Simulation summary

formula & space group & method & result & experiment \\
\hline
InPd2Si & P21/c, #14 & r2SCAN meta-GGA & enthalpy of formation -0.58 eV atom⁻¹ & - \\
GaLa5Se8 & I-4, #82 & r2SCAN+rVV10 shifted to the HSE06 gap & RI at 589 nm (polarization ⊥ c) 3.36; refractive index along the c axis at 589 nm 3.26 & - \\
LaO8RbTe2 & C2/c, #15 & r2SCAN shifted to the HSE06 gap & absorption threshold for vertical transitions at α = 1 μm⁻¹ 4.43 eV; theoretical onset energy in excess of the band gap Eg 0.41 eV; absorption threshold for vertical transitions at α = 10 μm⁻¹ 4.83 eV; direct contribution to the absorption coefficient at 589 nm 0.00 per μm; ideal PCE at 0.5 μm absorber thickness (direct transitions only) 0.0 % & - \\
CaNiZn4 & Pmma, #51 & r2SCAN meta-GGA & G-modulus 26.4 GPa; Young modulus 70.2 GPa; Poisson ratio 0.33; density 5.98 g/cm³; K 67.8 GPa; Ranganathan–Ostoja-Starzewski anisotropy index 1.5 & - \\
As4La5Se & I4/mmm, #139 & r2SCAN+rVV10 & C11 128 GPa; C12 66.6 GPa; C13 24.2 GPa; C33 172 GPa; C44 30.2 GPa; C66 74.3 GPa & - \\
BaAg2CrS4 & I222 & r2SCAN meta-GGA & B/G 2.75; longitudinal sound velocity vL 3.67 km/s; shear wave velocity 1.82 km/s; average sound speed v_avg 2.04 km/s; Debye temperature TD 212 K; minimum lattice thermal conductivity 0.50 W/mK & - \\
Tutton salt Rb2Zn(SO4)2·6H2O & - & r2SCAN shifted to the HSE06 gap & 589 nm index of refraction with vibration direction approximately normal to (100) 1.51; b-axis refractive index at 589 nm 1.51; refractive index n for 589 nm light polarised at 6° to the c axis 1.52 & refractive index = 1.4859 (monoclinic, single crystal, at 656 nm, middle principal value) \\
LiGaHfCl6 & P-31c & r2SCAN+rVV10 & zz component of the Li electric-field-gradient tensor in its principal axis system -0.005 ×10²¹ V/m²; quadrupole asymmetry parameter for lithium 0.00; Li NQCC (absolute value) 0.0052 MHz; highest NQR transition frequency for Li 0.0026 MHz; zz component of the Ga electric-field-gradient tensor in its principal axis system -0.36 ×10²¹ V/m²; quadrupole asymmetry parameter for gallium 0.00 & - \\
Eu2Ni4GeSi3 & P4mm & r2SCAN meta-GGA & 5d orbital population per Eu atom (occupied states) 2.0; mean energy of the filled europium 5d states measured from the Fermi level -3.48 eV; 4f orbital population per Eu atom (occupied states) 6.7; mean energy of the filled europium 4f states measured from the Fermi level -0.38 eV; 3d orbital population per Ni atom (occupied states) 8.9; mean energy of the filled nickel 3d states measured from the Fermi level -2.21 eV & - \\
Hf2TiZn5 & I4/mmm, #139 & r2SCAN meta-GGA & G-modulus 49.2 GPa; Young modulus 129 GPa; Poisson ratio 0.32; density 9.50 g/cm³; K 117 GPa; Ranganathan–Ostoja-Starzewski anisotropy index 3.4 & - \\
CaLa2MgO & P4/mmm & r2SCAN+rVV10 & CIELAB lightness L* 80; a* (CIELAB colour) 0.00; CIE 1976 b* coordinate 3; chroma (C*ab) 3 & - \\
NiFeN & P4/mmm & r2SCAN meta-GGA & C11 315 GPa; C12 128 GPa; C13 107 GPa; C33 511 GPa; C44 57.1 GPa; C66 127 GPa & - \\